Simulation summary

The band of the B-O stretch of O bonded to B and Hf (mixed with the B-O stretch of O bonded to B and Si; one mode per cell) at the reacting site after the step B-O-H* + Hf(NMe2)4 → B-O-Hf(NMe2)3* + HNMe2 (earlier: BCl3 binds at O-H and loses Cl as HCl, then H2O replaces the grafted group's Cl with OH, releasing HCl (twice)) on SiO2(101) (α-cristobalite, 4.9 single silanols/nm²) (1.6 nm² supercell) was studied in rev-vdW-DF2 (remark: such values missed their lab check in r2SCAN+rVV10; the product may have lower forms), where its vibrational frequency in the harmonic approximation equals 1345 1/cm.